V_O near the a-Al₂O₃/β-Ga₂O₃(2̄01) interface (site in the amorphous Al₂O₃ film, 1.1 Å off interface 1, CN = 3 (Al)) was studied in TASK (remark: one site in one model; a metastable level in HSE06; not converged with the cell's size; a lower structure may be missing; the same calculation in HSE06 missed its lab check), where its ε(+2/+1) − E_VBM(β-Ga₂O₃) equals 3.33 eV.